Q: What does HSE06 give for a neutral tungsten-site vacancy (site 2 of 3) in tantalum tungsten molybdenum nitride TaW3Mo3N7 (Cm) (42 atoms per supercell, pure elements as reference) (remark: doubtful: it includes the strain energy of another functional's geometry)?
A: The formation energy is -1.97 eV.

Q: What does MS-PBEl give for a neutral phosphorus-on-aluminum antisite defect (site 5 of 5) in InAl5N5P (P3m1) (48 atoms per supercell, pure elements as reference) (remark: doubtful: it includes the strain energy of another functional's geometry)?
A: The formation energy is 4.82 eV.

Task: estimate the r2SCAN+SOC result for a neutral calcium-site vacancy (next to 2 Au and 14 Zn) in Ca-Au-Zn compound Ca3Au2Zn9 (C2/m) (28 atoms per supercell, pure elements as reference).
Answer: formation energy 2.59 eV

Q: What does HSE06 give for a neutral oxygen-site vacancy (site 2 of 2) in barium lanthanum oxide Ba5LaO6 (C2/m) (36 atoms per supercell, pure elements as reference) (remark: doubtful: it includes the strain energy of another functional's geometry)?
A: The formation energy is 6.30 eV.

Task: estimate the r2SCAN result for a neutral titanium-on-zirconium antisite defect (site 2 of 2) in zirconium titanium chromium nitride Zr2Ti2CrN5 (R3m) (40 atoms per supercell, pure elements as reference).
Answer: formation energy -0.06 eV

Q: What does LAK give for a neutral Te vacancy (next to 4 Ni) in AuNi5Te8 (I-4m2) (28-atom cell, from the pure elements) (remark: doubtful: it includes the strain energy of another functional's geometry)?
A: The formation energy is 1.52 eV.

Q: What does PET-OMat-S (machine-learned potential) give for a neutral tin-on-magnesium antisite defect in Mg-Sn compound MgSn2 (R32) (Sn-rich environment, 24 atoms per supercell)?
A: The formation energy is 0.11 eV.

Task: estimate the r2SCAN result for a neutral calcium-site vacancy in Ca-Ga-Bi compound Ca2GaBi4 (I4/mmm) (28 atoms per supercell, pure elements as reference).
Answer: formation energy 2.43 eV